DFT results

pristine Ru(0001), TiCl4 adsorbed on a full inhibitor layer of acetylacetone (enol) (bound by Hacac → C5H7O2* + ½ H2; 2.5 per nm²), less one molecule per cell,, surface cell area 1.57 nm² by rev-vdW-DF2//r²SCAN+rVV10 (remark: not checked against measurements) → E_ads of the molecule (negative = bound) -1.14 eV
pristine W(110), tris(dimethylamino)silane adsorbed on a full inhibitor layer of (dimethylamino)trimethylsilane (bound by SiMe3(NMe2) → SiC5H14N* + ½ H2; 2.0 per nm²), less one molecule per cell,, surface cell area 1.48 nm² by rev-vdW-DF2//r²SCAN+rVV10 (remark: not checked against measurements) → E_ads of the molecule (negative = bound) -1.18 eV
amorphous SiO2 with 4.1 OH per nm², MoO2Cl2 adsorbed on a full inhibitor layer of trimethoxy(propyl)silane (bound by Si(nPr)(OMe)3 + H* → SiC5H13O2* + CH4O; 2.8 per nm²), less one molecule per cell,, 1.45 nm² cell by optB88-vdW//r²SCAN+rVV10 (remark: not checked against measurements; one patch of a glass that a learned potential made; the slab has a lower form) → E_ads of the molecule (negative = bound) -0.93 eV
amorphous Si3N4 film surface with NH2 and NH site densities of 4.3 and 4.3 nm⁻², respectively, H2 adsorbed on a full inhibitor layer of acetylacetone (enol) (bound by Hacac + NH2* → C5H7O2* + NH3; 3.4 per nm²), surface cell area 1.16 nm² by HSE06-D3(BJ)//r²SCAN+rVV10 (remark: r2SCAN+rVV10 missed its lab check on layers' densities and losses; one patch of a glass that a learned potential made; the slab has a lower form) → E_ads of the molecule (negative = bound) -0.09 eV